Calculated properties

With rev-vdW-DF2, we obtain for AlCl3 adsorbed on the Al/Ni-terminated (110) surface of NiAl precovered with 2.4 dmap per nm² (1.64 nm² cell, dmap: 1-dimethylamino-2-propoxide) (remark: the layer has a lower arrangement that the search missed) a d_min(Al–Ni), adsorbate Al to surface Ni of 2.48 Å, a minimum Al-Al bond length between adsorbate and surface of 3.00 Å, a d_min(Cl–Al), adsorbate Cl to surface Al of 2.39 Å and a largest Al-Cl bond length inside the adsorbate of 2.59 Å.